DFT results

According to DD-r²SCAN, scandium at the hafnium position (ScHf) in HfZrO₄ (space group Pc, No. 7) (spin-polarized, total moment 1 μB at charge state 0 and 0 μB at charge state -1) (remark: the same atoms are lower as another defect; from an extrapolated curve; such values missed their lab check) has a relaxation energy (charge 0, from the geometry of charge -1) of 1.20 eV and a Huang Rhys factor (charge 0, from the geometry of charge -1) of 32. According to r2SCAN meta-GGA, Cr on Cd's site in zinc-blende CdTe (space group F-43m) (net spin 4 μB at charge 0 and 5 μB at charge -1) (remark: such values missed their lab check) has a relaxation energy (charge 0, from the geometry of charge -1) of 0.14 eV, a Huang Rhys factor (charge 0, from the geometry of charge -1) of 19, an effective phonon energy (charge 0, along the 0/-1 configuration coordinate) of 6 meV, a relaxation energy (charge -1, from the geometry of charge 0) of 0.15 eV, a Huang Rhys factor (charge -1, from the geometry of charge 0) of 20 and an effective phonon energy (charge -1, along the 0/-1 configuration coordinate) of 6 meV. At the r2SCAN meta-GGA level, the oxygen-phosphorus pair (Oᵢ–P_Si) in α-quartz SiO₂ (total magnetic moment 1 μB for q = 0 and 0 μB for q = -1, metastable configuration at q = -1) (remark: such values missed their lab check) shows a relaxation energy (charge 0, from the geometry of charge -1) of 1.47 eV, a Huang Rhys factor (charge 0, from the geometry of charge -1) of 38, an effective phonon energy (charge 0, along the 0/-1 configuration coordinate) of 32 meV, a relaxation energy (charge -1, from the geometry of charge 0) of 1.63 eV, a Huang Rhys factor (charge -1, from the geometry of charge 0) of 40 and an effective phonon energy (charge -1, along the 0/-1 configuration coordinate) of 34 meV. At the HISS level, the tungsten-silicon pair (WHf–SiHf) in m-HfO₂ (spin-polarized, total moment 1 μB at charge state +3 and 0 μB at charge state +2) (remark: the same atoms are lower as another defect; such values missed their lab check) shows a relaxation energy (charge +3, from the geometry of charge +2) of 1.33 eV, a Huang Rhys factor (charge +3, from the geometry of charge +2) of 42, an effective phonon energy (charge +3, along the +3/+2 configuration coordinate) of 28 meV, a relaxation energy (charge +2, from the geometry of charge +3) of 1.54 eV, a Huang Rhys factor (charge +2, from the geometry of charge +3) of 45 and an effective phonon energy (charge +2, along the +3/+2 configuration coordinate) of 30 meV. At the HISS level, the hydrogen-iron pair (Hᵢ–Fe_Ga) in wurtzite GaN (space group P6₃mc, No. 186) (total magnetic moment 5 μB for q = +1 and 4 μB for q = 0, metastable configuration at q = +1) (remark: such values missed their lab check) shows a relaxation energy (charge +1, from the geometry of charge 0) of 0.72 eV and a relaxation energy (charge 0, from the geometry of charge +1) of 1.34 eV. According to HSE06 hybrid DFT, vanadium at the gallium position in zinc-blende GaP (space group F-43m, No. 216) (spin-polarized, total moment 2 μB at charge state 0 and 3 μB at charge state -1) (remark: such values missed their lab check) has a relaxation energy (charge 0, from the geometry of charge -1) of 0.20 eV, a Huang Rhys factor (charge 0, from the geometry of charge -1) of 9.8, an effective phonon energy (charge 0, along the 0/-1 configuration coordinate) of 19 meV, a relaxation energy (charge -1, from the geometry of charge 0) of 0.18 eV, a Huang Rhys factor (charge -1, from the geometry of charge 0) of 9.3 and an effective phonon energy (charge -1, along the 0/-1 configuration coordinate) of 18 meV. According to HSE06 hybrid DFT, P on O's site in wurtzite ZnO (space group P63mc) (net spin 0 μB at charge +5 and 1 μB at charge +4, in a metastable form at charge +5) (remark: it has rearranged away from the named sites; the same atoms are lower as another defect; one charge is never the lowest (negative U); an unsure charge correction; from an extrapolated curve; such values missed their lab check) has a relaxation energy (charge +4, from the geometry of charge +5) of 1.02 eV and a Huang Rhys factor (charge +4, from the geometry of charge +5) of 50. At the r2SCAN meta-GGA level, an oxygen vacancy defect (VO) in bixbyite Sc₂O₃ (spin-polarized, total moment 0 μB at charge state 0 and 1 μB at charge state -1) (remark: one charge would lose its carrier to a band; from an extrapolated curve; such values missed their lab check) shows a relaxation energy (charge -1, from the geometry of charge 0) of 0.57 eV and a Huang Rhys factor (charge -1, from the geometry of charge 0) of 11. At the DD-r²SCAN level, P on Si's site next to P on Si's site in β-Si3N4 (space group P63/m) (net spin 0 μB at charge 0 and 1 μB at charge -1) (remark: it has rearranged away from the named sites; one charge is never the lowest (negative U); such values missed their lab check) shows a relaxation energy (charge 0, from the geometry of charge -1) of 2.23 eV, a Huang Rhys factor (charge 0, from the geometry of charge -1) of 30, an effective phonon energy (charge 0, along the 0/-1 configuration coordinate) of 70 meV, an effective phonon energy (charge -1, along the 0/-1 configuration coordinate) of 37 meV and an emission width at 0 K (hole capture at charge -1) of 0.67 eV. According to r2SCAN meta-GGA, the carbon-carbon pair (CSi–CSi) in diamond cubic Si (spin-polarized, total moment 1 μB at charge state -1 and 0 μB at charge state -2) (remark: the pair isn't bound at some charges; such values missed their lab check) has a relaxation energy (charge -1, from the geometry of charge -2) of 0.08 eV, a Huang Rhys factor (charge -1, from the geometry of charge -2) of 2.5, an effective phonon energy (charge -1, along the -1/-2 configuration coordinate) of 33 meV, a relaxation energy (charge -2, from the geometry of charge -1) of 0.09 eV, a Huang Rhys factor (charge -2, from the geometry of charge -1) of 2.6 and an effective phonon energy (charge -2, along the -1/-2 configuration coordinate) of 35 meV. According to DD-r²SCAN, interstitial N in wurtzite AlN (space group P63mc) (net spin 1 μB at charge -2 and 0 μB at charge -3) (remark: one charge is never the lowest (negative U); such values missed their lab check) has a relaxation energy (charge -2, from the geometry of charge -3) of 1.48 eV, a Huang Rhys factor (charge -2, from the geometry of charge -3) of 27, an effective phonon energy (charge -2, along the -2/-3 configuration coordinate) of 51 meV, a relaxation energy (charge -3, from the geometry of charge -2) of 1.90 eV, a Huang Rhys factor (charge -3, from the geometry of charge -2) of 29 and an effective phonon energy (charge -3, along the -2/-3 configuration coordinate) of 64 meV. According to HISS, F on C's site next to a vacancy of C in 4H-SiC (space group P63mc) (on the hexagonal site of C and the quasi-cubic site of C, net spin 1 μB at charge +2 and 0 μB at charge +1, in a metastable form at charge +2) (remark: it has rearranged away from the named sites; such values missed their lab check) has a relaxation energy (charge +2, from the geometry of charge +1) of 0.75 eV, a Huang Rhys factor (charge +2, from the geometry of charge +1) of 20, an effective phonon energy (charge +2, along the +2/+1 configuration coordinate) of 34 meV, a relaxation energy (charge +1, from the geometry of charge +2) of 0.69 eV, a Huang Rhys factor (charge +1, from the geometry of charge +2) of 17 and an effective phonon energy (charge +1, along the +2/+1 configuration coordinate) of 37 meV.